First-principles data

[DFT-PBEsol] CaLi2 intermetallic (space group I4/mmm), (100) slab, film 17.1 angstroms in thickness: average nearest-neighbor distance = 3.150 Å, distance between the top and bottom atomic planes of the slab = 15.43 Å, minimum atomic pair distance r_min = 2.978 Å